First-principles data

| Crystal | Symmetry | System | Functional | Remark | ΔE_sub [eV] |
|---|---|---|---|---|---|
| SO3 | P2_1/c, monoclinic | vanadium substituting for S, 1 in 8 | OFR2 | doubtful: it includes the strain energy of another functional's geometry | -2.9 |
| MgSc3Ru2 | P4/mmm, tetragonal | Ir substituting for Ru (IrRu), 1 in 8 | r2SCAN+rVV10 | - | -1.1 |
| SrBi2O4 | C2/m, monoclinic | S substituting for O (SO) (site 2 of 4), 1 in 16 | rVV10 | - | 1.9 |
| Al7P4As3 | R3, rhombohedral | Ge substituting for P (GeP) (site 2 of 2), 1 in 12 | HSE06 hybrid DFT | doubtful: it includes the strain energy of another functional's geometry | 2.9 |
| Hf4NbS10 | C2/m, monoclinic | Cl substituting for S (ClS) (site 3 of 5), 1 in 30 | SevenNet-0 (machine-learned potential) | doubtful: it includes the strain energy of another functional's geometry | -0.4 |
| Sr2HgP2 | Cmc2_1, orthorhombic | Te substituting for P (TeP) (8-fold site), 1 in 12 | OFR2 | doubtful: it includes the strain energy of another functional's geometry | -0.2 |
| Sr2CaInN | P4/mmm, tetragonal | Pb substituting for Sr (PbSr), 1 in 16 | r2SCAN meta-GGA | - | 1.0 |
| Ba2GeSe4 | P2_1/m, monoclinic | Pb substituting for Ge (PbGe), 1 in 4 | r2SCAN meta-GGA | - | 1.1 |
| Ag4HgGe2S7 | Cc, monoclinic | Si substituting for Ge (SiGe) (site 1 of 2), 1 in 4 | r2SCAN meta-GGA | - | -1.0 |
| delafossite YCuO2 | R-3m, rhombohedral | Rh substituting for Cu (RhCu), 1 in 7 | r2SCAN+rVV10 | - | 1.9 |
| Nb2AlC MAX phase | P63/mmc | O substituting for C, 1 in 8 | MACE-MPA-0 (machine-learned potential) | - | -0.6 |
| BiTaO4 | P-1 | Cr substituting for Bi (site 1 of 2), 1 in 4 | HSE06 hybrid DFT | - | -1.6 |
| ordered Mg0.5Zn0.5La2 | P4/mmm, tetragonal | Al substituting for Mg (AlMg), 1 in 4 | r2SCAN meta-GGA | - | -0.5 |
| La2ZnGa3Al4 | P-4m2 | Hg substituting for Ga (5-fold site), 1 in 12 | GGA-PBEsol | - | -0.1 |
| Ti3Cu2Ga | P4/mmm, tetragonal | Al substituting for Ga (AlGa), 1 in 4 | DFT-LDA | doubtful: it includes the strain energy of another functional's geometry | 0.2 |
| enargite-type Cu3SbS4 | - | Ti substituting for Sb (TiSb), 1 in 4 | GGA-PBEsol | - | -3.2 |